HSE06 with spin-orbit coupling where it matters, averaged at 300 K, over all directions gives the yttrium indium nitride Y3InN4 (I4/mmm) an average effective mass of holes with the HSE06 hybrid functional of 0.50 m0.